DFT results

PBEsol+DMFT run on TiIn7 (Fm-3m) finished: largest lasting magnetic moment of any d shell in the paramagnetic regime = 0.565 Bohr magnetons, highest instantaneous on-site magnetic moment of the d electrons = 1.788 Bohr magnetons, effective mass enhancement = 1.241
DFT-r2SCAN run on VCuTe2 (P21/m), +−+− spin arrangement finished: electronic DOS in a window of about ±0.4 eV centered on the Fermi energy = 0.616 states/eV per atom, maximum atom-resolved spin moment = 1.998 Bohr magnetons, relative energy (FM start = 0) = 178.9 meV per V atom
DFT-r2SCAN run on gamma-magnesium hydride finished: Debye temperature derived from elastic moduli = 767.6 K
PET-MAD-S 1.6 (machine-learned potential) run on InAl3SbAs3 (P3m1), (0001)-plane biaxial strain: +2% finished: cell volume per atom = 26.6 Å³/atom